Computed values

IrPtSi (Pnma), compare: mixture; BEEF-vdW; formation energy in BEEF-vdW: -0.643 eV per atom; spread of the formation energy over BEEF-vdW's ensemble: 0.078 eV per atom; spread of the energy above the mixture of its competing phases: 23 meV per atom; share of the ensemble in which it lies below the mixture of its competing phases: 100 %
Ni3Sb2Se2 (P-3m1), compare: mixture; BEEF-vdW; formation energy in BEEF-vdW: -0.218 eV per atom; spread of the formation energy over BEEF-vdW's ensemble: 0.097 eV per atom; spread of the energy above the mixture of its competing phases: 20 meV per atom; share of the ensemble in which it lies below the mixture of its competing phases: 14 %
Ni3Ga3Ge4 (Im-3m), compare: mixture; BEEF-vdW; formation energy in BEEF-vdW: -0.155 eV per atom; spread of the formation energy over BEEF-vdW's ensemble: 0.117 eV per atom; spread of the energy above the mixture of its competing phases: 58 meV per atom; share of the ensemble in which it lies below the mixture of its competing phases: 8 %
Pr2ThPt2 (R-3), compare: unasked; BEEF-vdW; formation energy in BEEF-vdW: -0.908 eV per atom; spread of the formation energy over BEEF-vdW's ensemble: 0.138 eV per atom
CrOBr (Pmmn), compare: mixture; BEEF-vdW; formation energy in BEEF-vdW: -1.453 eV per atom; spread of the formation energy over BEEF-vdW's ensemble: 0.213 eV per atom; spread of the energy above the mixture of its competing phases: 10 meV per atom; share of the ensemble in which it lies below the mixture of its competing phases: 0.0 %
ScTe5 (Cmcm), compare: mixture; BEEF-vdW; formation energy in BEEF-vdW: -0.461 eV per atom; spread of the formation energy over BEEF-vdW's ensemble: 0.100 eV per atom; spread of the energy above the mixture of its competing phases: 63 meV per atom; share of the ensemble in which it lies below the mixture of its competing phases: 24 %
YScAu2 (Fm-3m), compare: mixture; BEEF-vdW; formation energy in BEEF-vdW: -0.779 eV per atom; spread of the formation energy over BEEF-vdW's ensemble: 0.157 eV per atom; spread of the energy above the mixture of its competing phases: 17 meV per atom; share of the ensemble in which it lies below the mixture of its competing phases: 7 %
CuZnS2 (P-4m2), compare: mixture; BEEF-vdW; formation energy in BEEF-vdW: -0.493 eV per atom; spread of the formation energy over BEEF-vdW's ensemble: 0.099 eV per atom; spread of the energy above the mixture of its competing phases: 11 meV per atom; share of the ensemble in which it lies below the mixture of its competing phases: 1 %